DFT results

[PW91] ScInGaN3 in P3m1, neutral Ga_i defect, relative to the pure elements, supercell of 24 atoms (remark: doubtful: it includes the strain energy of another functional's geometry): energy of formation = 5.1 eV
[PBE+D4] InGaC3N6 in R3c: conduction-band effective mass = 0.93 m0
[optB88-vdW] NbRu2Al in Fm-3m, Pb_Al defect, substituted fraction x = 1/8 (remark: doubtful: it includes the strain energy of another functional's geometry): substitution energy E_sub = 3.1 eV
[r²SCAN] Mg2Cd2ZnHgTe6 in C2: volume per atom = 34 Å³/atom
[PBEsol] Ge2SiN4 in Cc, neutral Ge interstitial, 28-atom cell, from the pure elements: energy of formation = 7.8 eV
[MACE-MPA-0 (machine-learned potential)] TiMo in Pm-3m, Hf_Ti defect, substituted fraction x = 1/16: substitution energy E_sub = 0.3 eV
[PET-OMat-S (machine-learned potential)] YAl2N3 in Cmc21, neutral N vacancy (3-fold site), 36-atom cell, from the pure elements: energy of formation = 3.7 eV
[LDA] La3YO6 in Pm, F_O defect (site 6 of 6), F doping level: 8.33% (remark: doubtful): net μ_spin per cell = 0.000 μ_B, largest on-site spin moment = 0.000 μ_B